| Compound | Space group | Case | Functional | Cell volume per atom [Å3/atom] |
|---|---|---|---|---|
| In2AlP2Sb | P3m1 | - | PET-OMat-S (machine-learned potential) | 27.4 |
| cubic Ba4Zr3PbO12 | #229 | -1.6% uniaxial strain along [111] | r²SCAN | 14.9 |